L10 CoNi (#123) by DFT (PBE) => net magnetic moment μ 1.2 μB per atom [lab value: Co0.5Ni0.5 (alloy, Fm-3m): saturation moment per atom 1.14 μB]
ScWO4 (#12) by DFT (r2SCAN) => net magnetic moment μ 0.0 μB per atom
Tl2HgTe4 (Fddd) by r2SCAN+rVV10 => net magnetic moment μ 0.0 μB per atom
K5AuAs2 (#194) by DFT (PBE) => net magnetic moment μ 0.0 μB per atom
KMnCrSe2 (#131) by DFT (r2SCAN) => net magnetic moment μ 0.0 μB per atom
(SeCl3)(SO3Cl) (#2) by r2SCAN+D4 => net magnetic moment μ 0.0 μB per atom
WMoCl6 (C2) by r2SCAN+U => net magnetic moment μ 0.0 μB per atom
LiNbN2 (Pnma) by r2SCAN+rVV10 => net magnetic moment μ 0.0 μB per atom
CsK2CrO4 (#121) by r2SCAN+U (remark: the magnetic order is undecided) => net magnetic moment μ 0.1 μB per atom
CrTaO4 (chromium(III) tantalate) (#65) by r2SCAN+U => net magnetic moment μ 0.0 μB per atom
(PBrCl2)(PCl3)2(PBr5) (P1) by r2SCAN+D4 => net magnetic moment μ 0.0 μB per atom
Zr5BeSn3 (#193) by DFT (PBEsol) => net magnetic moment μ 0.0 μB per atom
Tl2AgCuF6 (#225) by r2SCANh => net magnetic moment μ 0.0 μB per atom
Nb3Ru5B2 (P4/mbm) by DFT (r2SCAN) => net magnetic moment μ 0.0 μB per atom
MnFeIr4 (P4/mmm) by DFT (PBE) => net magnetic moment μ 0.0 μB per atom
RbPd2Br5 (#15) by r2SCAN+rVV10 => net magnetic moment μ 0.0 μB per atom